Task: estimate the MS1 result for Ga3Al2AsSb4 (space group R3m) (-2.4% uniaxial strain along [0001], other dimensions held) (remark: doubtful: the gap is so narrow that the bands may be crossed or inverted).
Answer: calculated band gap 0.04 eV

Task: estimate the HSE result for MnB (space group Cmcm).
Answer: calculated band gap 0.00 eV
Experiment gives MnB (Pnma) a band gap of 0 eV (a metal, no gap).

Task: estimate the HSE result for Sc4As3Se (space group Cmmm) (on the lattice of Sc4Sb3Se).
Answer: calculated band gap 0.00 eV

Q: What does HSE12 give for InAl2N3 (space group P-3m1) (+1.6% uniaxial strain along [11-20])?
A: The calculated band gap is 4.07 eV.

Task: estimate the HISS result for CsCuF$_{5}$ (space group Immm).
Answer: calculated band gap 0.00 eV

Task: estimate the SOGGA11 result for spinel cadmium indate ((111)-plane biaxial strain: -1.2%).
Answer: calculated band gap 1.66 eV

Q: What does DFT-LDA give for orthorhombic bismuth metasilicate (space group Cmc2$_{1}$) (strained +2.4% in shear between [001] and [010])?
A: The calculated band gap is 2.70 eV.

Task: estimate the HSE result for Cs$_{2}$AgAuTe$_{2}$ (space group Amm2).
Answer: calculated band gap 0.17 eV